Computed values

Crystal, System, Method, Remark, "Log10 of the rate constant of crossing the barrier in s⁻¹ (from the adsorbed state, 25 °C)", "Log10 of the rate constant of crossing the barrier in s⁻¹ (from the adsorbed state, 250 °C)", "Log10 of the rate constant of crossing the barrier in s⁻¹ (from the adsorbed state, 600 °C)"
"Si(100)-(2×1), with one OH and one H on each dimer, and every OH on the same side of the row", "etch step (*Si)2(*SiH)Si(OH) + H2O(g) + H2O(g) → (*Si)(*SiH)Si(OH)2 + *SiH + H2O(g) (H2O breaking the Si-Si back bond, with a second H2O as the proton's relay), 1.18 nm² cell", transition-state theory on ωB97M-V//r²SCAN+rVV10, r2SCAN+rVV10 missed its lab check on barriers; a higher saddle may lie on the way, -16.4, -4.4, 2.1
SiO₂(101) (α-cristobalite) with a surface hydroxyl density of 4.9 nm⁻² in the form of single silanols, "etch step (*NH)(*O)2SiF + HF(g) + H2O(g) → (*O)2SiF2···*NH2 + H2O(g) (HF adding across the Si-N back bond, with H2O as the proton's relay; NH in place of one of the site's O neighbours), simulation cell with a 1.63 nm² cross-section parallel to the surface", transition-state theory on HSE06-D3(BJ)//r²SCAN+rVV10, r2SCAN+rVV10 missed its lab check on barriers, -5.4, 1.8, 5.6